1. ZnNbF6 (space group P21/c): DFT-r2SCAN calculated band gap 2.94 eV
2. AgAl3O5 (space group Cm): DFT-r2SCAN calculated band gap 2.65 eV
3. ZnK₂Sb₂Te₅ (space group Pnma): HSEsol calculated band gap 1.13 eV
4. BaGeO2(SO4) (space group P21/m): DFT-r2SCAN calculated band gap 4.36 eV
5. TlFeO2 (space group P21): r²SCAN+U calculated band gap 2.69 eV
6. CuSrC (space group I4/mmm): DFT-r2SCAN calculated band gap 0.00 eV
7. Li2Mn(CO3)2(O2) (space group P-1): r²SCANh calculated band gap 2.33 eV
8. BeBr₂ (space group Pca2₁): G0W0 with spin-orbit coupling calculated band gap 7.26 eV
9. Y2(CN2)3 (space group R-3c): DFT-HSE06 calculated band gap 5.22 eV
10. ZnSb₂Te₄ (space group P3̄m1): HSEsol calculated band gap 0.61 eV
11. CoZn₃O₄ (space group Pmc2₁): r²SCAN+U calculated band gap 0.99 eV
12. InBe₂Si₂N₅ (space group Pna2₁): DFT-r2SCAN calculated band gap 3.78 eV
13. IrMg₂O₄ (space group I4/mmm): DFT-r2SCAN calculated band gap 0.00 eV
14. GaBeSiP₃ (space group P222): r²SCAN+rVV10 calculated band gap 1.40 eV
15. LaZnO2 (space group P21/m): DFT-r2SCAN calculated band gap 0.00 eV
16. PtS (space group P4₂/m): DFT-HSE06 calculated band gap 1.28 eV [experimental value: PtS (tetragonal, B17, P42/mmc): band gap = 0.64 eV (polycrystal, thermal gap, p-type)]
17. MnP-type PtGe (space group Pnma): DFT-r2SCAN calculated band gap 0.00 eV [experimental value: band gap = 0 eV (B31, a metal, no gap)]
18. RuBa₂O₆ (space group C2/m): DFT-r2SCAN calculated band gap 0.00 eV
19. HfMn₃SrN₅ (space group Cmcm): DFT-HSE06 calculated band gap 0.45 eV
20. HoOCl (space group Pmmn): DFT-HSE06 (remark: 4f levels left out) calculated band gap 6.53 eV
21. HfYGe₂N₅ (space group Cmcm): DFT-r2SCAN calculated band gap 1.84 eV
22. NbTa₂Zr₆C₂N₇ (space group P6₃mc): DFT-r2SCAN calculated band gap 0.00 eV
23. MgGeAs₂ (space group I4̄2d): DFT-HSE06 calculated band gap 1.57 eV
24. Cd₃Cu₇Ni₅Sc₃ (space group P3m1): r²SCAN+rVV10 calculated band gap 0.00 eV